Calculated properties

- a shorted capacitor of wurtzite Al0.67Sc0.33N (0001) between W(110) electrodes, 8 cation planes thick, ordered alloy with zigzag chains of the rarer cation, bcc W strained to fit the film, abrupt single-domain model, with 2/3 N added for each outermost cation at its top interface: RPBE on r2SCAN+rVV10 geometries (remark: not checked against measurements; an electrode reconstructed; such voltages were far off in lab checks, mostly with the wrong sign) built-in voltage (ΦBn,top − ΦBn,bottom)/q at D = 0 0.71 V
- ferroelectric Pca2_1 Hf0.5Zr0.5O2(111) film sandwiched between Ru(0001) electrodes under short-circuit conditions, 6 cation planes thick, ordered alloy, hcp Ru strained to fit the film, abrupt single-domain model, polarization counted from cubic fluorite, with Zn in place of all the outermost cations and 1 O removed for each outermost cation at its top interface: RPBE on r2SCAN+rVV10 geometries (remark: not checked against measurements; such voltages were far off in lab checks, mostly with the wrong sign) built-in voltage (ΦBn,top − ΦBn,bottom)/q at D = 0 0.86 V
- ferroelectric Pca2_1 HfO2(001) film sandwiched between Mo(110) electrodes under short-circuit conditions, 8 cation planes thick, bcc Mo strained to fit the film, abrupt single-domain model, polarization counted from cubic fluorite, with 1/2 H added for each outermost cation at its top interface: TASK on r2SCAN+rVV10 geometries (remark: not checked against measurements; such voltages were far off in lab checks, mostly with the wrong sign) built-in voltage (ΦBn,top − ΦBn,bottom)/q at D = 0 -0.11 V
- bottom W(110) / wurtzite Al0.67Sc0.33N (0001) / top Al(111) capacitor at short circuit, 8 cation planes thick, ordered alloy with zigzag chains of the rarer cation, bcc W and fcc Al strained to fit the film, abrupt single-domain model: LDA on r2SCAN+rVV10 geometries (remark: not checked against measurements; an electrode reconstructed; such voltages were far off in lab checks, mostly with the wrong sign) built-in voltage (ΦBn,top − ΦBn,bottom)/q at D = 0 -0.15 V